DFT results

orthorhombic Cl4Li2Mn in Fmmm, no. 69, -1.5% biaxial strain in the (001) plane by PBE => longest distance from Li to its first shell of neighbours 2.661 Å, strain normal to the (001) plane 1.587 %
LiAgCSe3 in Cc, at 3 GPa by PBEsol => longest distance from Li to its first shell of neighbours 3.021 Å, change in volume -7.562 %
monoclinic Li2N2O3S3 in C2, no. 5 by LDA (remark: doubtful) => longest distance from Li to its first shell of neighbours 2.237 Å
orthorhombic LiNbO3 in Pna21, no. 33, +1.2% biaxial strain in the (001) plane by PBEsol => longest distance from Li to its first shell of neighbours 2.588 Å, strain normal to the (001) plane -0.664 %
orthorhombic GeLi2O3 in Cmc21, no. 36, -2.4% biaxial strain in the (001) plane by PBEsol => longest distance from Li to its first shell of neighbours 2.071 Å, strain normal to the (001) plane 1.670 %
orthorhombic Ge3LiSr2 in Pnnm, no. 58 by PBEsol => longest distance from Li to its first shell of neighbours 2.900 Å
monoclinic BLiSe2 in Cm, no. 8, at 5 GPa by PBEsol => longest distance from Li to its first shell of neighbours 2.514 Å, change in volume -13.32 %
orthorhombic ordered Na0.5Li0.5O4Cl in Amm2, no. 38, -2.4% biaxial strain in the (100) plane by PBE => longest distance from Li to its first shell of neighbours 2.456 Å, strain normal to the (100) plane 0.997 %
triclinic LiMnO2 in P-1, no. 2 by PBE => longest distance from Li to its first shell of neighbours 2.328 Å
monoclinic GeLi4MgO4 in C2/m, no. 12, at 5 GPa by PBEsol => longest distance from Li to its first shell of neighbours 2.142 Å, change in volume -5.124 %
orthorhombic LiSb2 in Cmcm, no. 63, +0.75% biaxial strain in the (100) plane by PBEsol => longest distance from Li to its first shell of neighbours 3.240 Å
monoclinic HfLi5P3 in C2/c, no. 15, -1.6% biaxial strain in the (001) plane by PBE => longest distance from Li to its first shell of neighbours 3.117 Å, strain normal to the (001) plane 0.950 %
Li2Fe2PAs in P4mm, +3% biaxial strain in the (110) plane, other dimensions held by PBEsol (remark: doubtful) => longest distance from Li to its first shell of neighbours 2.862 Å
orthorhombic ClCu2Li2N in Immm, no. 71 by PBEsol => longest distance from Li to its first shell of neighbours 1.996 Å
orthorhombic ordered K2LiAs0.5P0.5 in Amm2, no. 38 by PBE => longest distance from Li to its first shell of neighbours 2.490 Å
orthorhombic ordered Rb0.5Li0.5TaO3 in Amm2, no. 38 by PBE => longest distance from Li to its first shell of neighbours 1.944 Å
LiTaO3 in Cmcm, -2% biaxial strain in the (100) plane by PBEsol => longest distance from Li to its first shell of neighbours 2.087 Å, strain normal to the (100) plane 1.719 %
orthorhombic AgLiNbZr in Pmm2, no. 25 by PBE => longest distance from Li to its first shell of neighbours 3.240 Å
monoclinic ordered K0.5Li0.5HTe in Pm, no. 6, -1.6% uniaxial strain along [001] by PBE => longest distance from Li to its first shell of neighbours 2.471 Å, mean transverse strain 0.335 %
orthorhombic Li2O7P2Pd in Imma, no. 74, +0.75% uniaxial strain along [100] by PBE => longest distance from Li to its first shell of neighbours 2.047 Å, mean transverse strain -0.259 %
monoclinic AgCs4LiO8V2 in Cm, no. 8, -3% uniaxial strain along [100] by PBEsol => longest distance from Li to its first shell of neighbours 2.060 Å, mean transverse strain 1.039 %
monoclinic ordered Rb0.5Li0.5F in C2/c, no. 15, +0.8% uniaxial strain along [100] by PBEsol => longest distance from Li to its first shell of neighbours 1.880 Å, mean transverse strain -0.212 %
monoclinic Li2O3Zr, +0.5% biaxial strain in the (001) plane by PBE => longest distance from Li to its first shell of neighbours 2.456 Å, strain normal to the (001) plane -0.206 %
LiFeNbO4 in Imma by LDA => longest distance from Li to its first shell of neighbours 1.981 Å